{"formula": "inward diffusive transport of S at the mixed Si–Ti termination of Ti5Si3(0001)", "case": "S areal density 2.1 nm⁻², from the energetically preferred site in the top 2.15 Å to that 2.15–4.3 Å below the surface", "xc": "BEEF-vdW + harmonic transition-state theory on rescaled rev-vdW-DF2 geometries and vibrations", "remark": "not checked against measurements", "log10 of the rate constant in s⁻¹ (200 °C)": -24.8, "log10 of the rate constant in s⁻¹ (300 °C)": -18.2, "log10 of the rate constant in s⁻¹ (400 °C)": -13.6}
{"formula": "inward diffusion of O at the Sc-terminated ScSi(010) surface", "case": "axes c < a < b, 1.7 O atoms/nm², from its most stable site up to 2.15 Å deep to that 2.15 to 4.3 Å deep", "xc": "rev-vdW-DF2 + harmonic transition-state theory", "remark": "not checked against measurements; run without spin, though it may be magnetic", "log10 of the rate constant in s⁻¹ (200 °C)": 9.3, "log10 of the rate constant in s⁻¹ (300 °C)": 10.0, "log10 of the rate constant in s⁻¹ (400 °C)": 10.4}